orthorhombic Cs$_{2}$AsNO$_{6}$ [Pmm2]
functional: r²SCAN
remark: doubtful: the cell and its end members may not have kept one structure
energy of mixing from CsNO3 and CsAsO3 in the Pmmn structure: 23.32 meV/atom